First-principles data

We ran DFT (LDA) on substitutional Cl on the Se site in 2H-tungsten diselenide (1-in-16 replacement) (remark: doubtful: it includes the strain energy of another functional's geometry) and found that its substitution energy is 0.76 eV.

We ran rev-vdW-DF2 on an isolated sheet of Sb2Se2Te in No. 160 (3 ML) (remark: doubtful: the gap is so narrow that the bands may be crossed or inverted) and found that its computed band gap is 0.07 eV.